Calculated properties

When tetragonal BaAuZn3 (I4mm) is calculated with r²SCAN, the resistivity times mean free path along worst axis is 24.5 ×10⁻¹⁶ Ω m².

We ran r²SCAN on Mn3Al5 (Cmmm) and found that its resistivity times mean free path along worst axis is 24.8 ×10⁻¹⁶ Ω m².

When rhombohedral Ca7Al10 (R-3m) is calculated with r²SCAN, the resistivity times mean free path along worst axis is 39.5 ×10⁻¹⁶ Ω m².

When tetragonal ScMgSb (P4/nmm) is calculated with r²SCAN, the resistivity times mean free path along worst axis is 43.5 ×10⁻¹⁶ Ω m² and the spin polarisation of current is 4 %.

We ran r2SCAN+rVV10 on CsIn2Bi2 (I4/mmm) and found that its resistivity times mean free path along worst axis is 466 ×10⁻¹⁶ Ω m².

We ran r²SCAN on trigonal Ti3VIr2 (P-3m1) and found that its resistivity times mean free path along worst axis is 17.7 ×10⁻¹⁶ Ω m² and its spin polarisation of current is -2 %.

We ran r²SCAN on orthorhombic Sc4SnSbO (Cmcm) and found that its resistivity times mean free path along worst axis is 32.6 ×10⁻¹⁶ Ω m².

When orthorhombic MnNiP2 (Pmn2_1) is calculated with r²SCAN, the resistivity times mean free path along worst axis is 24.1 ×10⁻¹⁶ Ω m².

We ran r²SCAN on orthorhombic Nb3Ru4Sn (Pmma) and found that its resistivity times mean free path along worst axis is 17.2 ×10⁻¹⁶ Ω m² and its spin polarisation of current is 5 %.

When monoclinic Rb2AuCdO (P2_1/m) is calculated with r2SCAN+rVV10, the resistivity times mean free path along worst axis is 243 ×10⁻¹⁶ Ω m².

We ran r²SCAN on tetragonal Hf5NiRu4 (P4/mmm) and found that its resistivity times mean free path along worst axis is 30.8 ×10⁻¹⁶ Ω m².

When orthorhombic HfVP (Pnma) is calculated with r²SCAN, the resistivity times mean free path along worst axis is 26.8 ×10⁻¹⁶ Ω m².

When orthorhombic MgIr2Ge (Cmcm) is calculated with r²SCAN, the resistivity times mean free path along worst axis is 21.4 ×10⁻¹⁶ Ω m².

We ran r²SCAN on YSc2ZnO (P4/mmm) and found that its resistivity times mean free path along worst axis is 20.9 ×10⁻¹⁶ Ω m².

When Y2CoAl (P4/mmm) is calculated with r²SCAN, the resistivity times mean free path along worst axis is 98.5 ×10⁻¹⁶ Ω m².

When orthorhombic Sr2NiAuSn4 (Amm2) is calculated with r²SCAN, the resistivity times mean free path along worst axis is 35.9 ×10⁻¹⁶ Ω m².

We ran r²SCAN on Ce7Ni3 (P63mc) and found that its resistivity times mean free path along worst axis is 38.5 ×10⁻¹⁶ Ω m².

We ran r²SCAN on tetragonal ordered BaZn2In1.5Al0.5 (P-4m2) and found that its resistivity times mean free path along worst axis is 22.8 ×10⁻¹⁶ Ω m².

We ran r²SCAN on trigonal MgAg2ZnGa (P3m1) and found that its resistivity times mean free path along worst axis is 13.2 ×10⁻¹⁶ Ω m².

When tetragonal ordered Ba0.5Sr0.5Ga (P4/mmm) is calculated with r²SCAN, the resistivity times mean free path along worst axis is 38.6 ×10⁻¹⁶ Ω m².

We ran r²SCAN on tetragonal MnFeIr2 (P4/mmm) and found that its resistivity times mean free path along worst axis is 17.3 ×10⁻¹⁶ Ω m² and its spin polarisation of current is -44 %.

When rhombohedral Sc3Ru4Sn (R-3m) is calculated with r²SCAN, the resistivity times mean free path along worst axis is 13.5 ×10⁻¹⁶ Ω m².

We ran r²SCAN on rhombohedral YCu2Au4Al (R-3m) and found that its resistivity times mean free path along worst axis is 15.8 ×10⁻¹⁶ Ω m².

When monoclinic ordered V3W0.5Mo1.5 (P2_1/m) is calculated with r²SCAN, the resistivity times mean free path along worst axis is 9.33 ×10⁻¹⁶ Ω m² and the spin polarisation of current is 30 %.